Calculated properties

gas-phase reaction NbCl5(C2H4) → NbCl5 + C2H4 by PBE0-D3(BJ) -> Nb-C distance to the leaving ligand in the reactant 2.977 Å, total Wiberg-Mayer bond order to the leaving ligand 0.21, Bader charge on the leaving ligand in the reactant 0.08 e, electronic dissociation energy to unrelaxed fragments 56 kJ/mol